First-principles data

amorphous InGaZnO4 of low density (5.24 g/cm³), O atom (neighbours Ga at 1.89 Å (which has 4 O), In at 2.05 Å (5 O), In at 2.09 Å (6 O); 3.39 Å from the defect) at interstitial H (charge -1; as H on metal; nearest metals Ga at 1.6 Å, Zn at 2.4 Å, Zn at 2.4 Å, Zn at 2.8 Å and In at 3.0 Å) by r2SCAN (remark: not checked against measurements; a learned potential made the glass; usually not the lowest form at this charge; without the cell's charged background, about 0.2 eV higher per unit of positive charge; with the core hole its sign may differ) -> O 1s XPS binding energy shift (initial-state approximation) referenced to the mean of all O sites in the defect-free film -0.63 eV, initial-state contribution to the O 1s binding energy shift, referenced to the same atom with no defect present -0.46 eV